Calculated properties

* orthorhombic ZrNiSi₃ (#65): HSE03 computed energy band gap 0.00 eV